| Crystal | Symmetry | Case | Theory | Result |
|---|---|---|---|---|
| InBN2 | P-4m2, no. 115 | +1% biaxial strain in the (110) plane | SevenNet-0 (machine-learned potential) | energy relative to the unstrained cell 1.502 meV/atom; mean in-plane stress, positive in tension 2.315 GPa |
| Ba2AsCl | R-3m | - | WC | mean electron effective mass 0.43 m_e |